DFT (PBEsol) run on Ca2Au2Pb in P4/mbm, (100) surface, 7.9 Å film (remark: doubtful) finished: density of states within about 0.2 eV of the Fermi energy = 0.594 states/eV per atom
rev-vdW-DF2 run on HfTa2C3 in I4/mmm, (001) surface, 13.5 Å film finished: density of states within about 0.2 eV of the Fermi energy = 0.330 states/eV per atom
r2SCAN meta-GGA run on MoN3W2 (11-20) in P-6m2, 8.5 Å film finished: density of states within about 0.2 eV of the Fermi energy = 0.449 states/eV per atom
DFT-LDA run on orthorhombic nickel monogermanide (100) in Pnma, 10.5 Å film finished: density of states within about 0.2 eV of the Fermi energy = 0.434 states/eV per atom
DFT (PBEsol) run on MoP2Zr (11-20) in P-6m2, 4.9 Å film finished: density of states within about 0.2 eV of the Fermi energy = 0.520 states/eV per atom
rev-vdW-DF2 run on PbTiTe3 in R3m finished: density of states within about 0.2 eV of the Fermi energy = 0.571 states/eV per atom
r2SCAN+D3(BJ) run on B32 lithium aluminide (110), 6.7 Å film (remark: doubtful) finished: density of states within about 0.2 eV of the Fermi energy = 0.236 states/eV per atom
DFT (PBE) run on C2SiTa (11-20) in R3m, 8.0 Å film finished: density of states within about 0.2 eV of the Fermi energy = 0.223 states/eV per atom
r2SCAN meta-GGA run on rutile vanadium(IV) oxide (100), 13.7 Å film finished: density of states within about 0.2 eV of the Fermi energy = 0.364 states/eV per atom, spin polarization P close to the Fermi level = 100 %, largest on-site spin moment = 1.059 μB
r2SCAN+rVV10 run on Ag2Ni3Sn2 (010) in Cm, 10.0 Å film finished: density of states within about 0.2 eV of the Fermi energy = 0.609 states/eV per atom
r2SCAN meta-GGA run on rhombohedral elemental antimony (11-20) in R-3m, 4.4 Å film finished: density of states within about 0.2 eV of the Fermi energy = 0.285 states/eV per atom
DFT (PBE) run on IrLaSi3 (100) in I4mm, 6.4 Å film finished: density of states within about 0.2 eV of the Fermi energy = 0.389 states/eV per atom
DFT (PBE) run on CrMoSi2 (001) in P21, 14.1 Å film finished: density of states within about 0.2 eV of the Fermi energy = 0.834 states/eV per atom, spin polarization P close to the Fermi level = 21.90 %, largest on-site spin moment = 1.425 μB
DFT-LDA run on 3R-niobium(IV) selenide, sheet, 2 layers (remark: doubtful: the k-mesh, or the interpolation on it, may be too coarse) finished: density of states within about 0.2 eV of the Fermi energy = 0.874 states/eV per atom
DFT-LDA run on MoPt2-type Ni2V (001), 11.1 Å film finished: density of states within about 0.2 eV of the Fermi energy = 1.161 states/eV per atom
r2SCAN meta-GGA run on TiMoN in Imma, (100) surface, 4.1 Å film finished: density of states within about 0.2 eV of the Fermi energy = 0.809 states/eV per atom
DFT (PBEsol) run on Al in Fm-3m, (111) surface, 16.3 Å film finished: density of states within about 0.2 eV of the Fermi energy = 0.434 states/eV per atom
DFT (PBEsol) run on MoNbS6W in Cm, sheet, 1 layer finished: density of states within about 0.2 eV of the Fermi energy = 0.370 states/eV per atom
DFT (PBE) run on gamma-TiAl in P4/mmm, (110) surface, 14.0 Å film finished: density of states within about 0.2 eV of the Fermi energy = 0.987 states/eV per atom
DFT (PBEsol) run on indium(III) nitride (InN), (110) film, about 8 Å thick, with Ti for the outermost In finished: density of states within about 0.2 eV of the Fermi energy = 0.487 states/eV per atom, spin polarization P close to the Fermi level = 59.39 %, largest on-site spin moment = 0.430 μB
DFT (PBE) run on dhcp cobalt metal (0001) in P63/mmc, 13.9 Å film finished: density of states within about 0.2 eV of the Fermi energy = 0.984 states/eV per atom, spin polarization P close to the Fermi level = -69.87 %, largest on-site spin moment = 1.747 μB
DFT (PBEsol) run on AlCoRu in I4mm (remark: doubtful) finished: density of states within about 0.2 eV of the Fermi energy = 0.817 states/eV per atom
DFT (PBE) run on Co9MoTa2 (0001) in R-3m, 12.3 Å film finished: density of states within about 0.2 eV of the Fermi energy = 1.292 states/eV per atom
r2SCAN meta-GGA run on Al3Ru2 (001) in I4/mmm, 14.3 Å film (remark: doubtful) finished: density of states within about 0.2 eV of the Fermi energy = 0.188 states/eV per atom